DFT results

Compound; Case; Method; Remark; Optical permittivity perpendicular to c; Optical permittivity along c
wurtzite GaN with Li on 4.17% of the cation sites and Ta on 4.17% of the cation sites; stress-free, one quasi-random Ga44Li2Ta2N48 cell; r²SCAN+rVV10; this method missed its lab check; 5.50; 5.71
wurtzite-type AlN with iron substituted on 8.33% of the cation sites; σ = 0, single SQS configuration, Al44Fe4N48; HSE06; the same calculation in r2SCAN+rVV10 missed its lab check; 4.39; 4.59
(Ca, Ge)-codoped w-GaN with Ca on 12.5% and Ge on 12.5% of cation sites; σ = 0, single SQS configuration, Ga36Ca6Ge6N48; LDA; the same calculation in r2SCAN+rVV10 missed its lab check; 5.93; 6.05
wurtzite-type ZnO containing Sn at 2.08% of cation sites and charge-balancing cation vacancies at 2.08% of cation sites; σ = 0, single SQS configuration, Zn46SnO48; r2SCAN; the same calculation in r2SCAN+rVV10 missed its lab check; 4.37; 4.41